DFT results

According to DFT (r2SCAN), AgCr2Te3I in R-3m has a volume per atom of 28 Å³/atom.
According to DFT (r2SCAN), inverse spinel magnesium cobaltite in Imma has a theoretical minimum direct energy gap of 0.33 eV.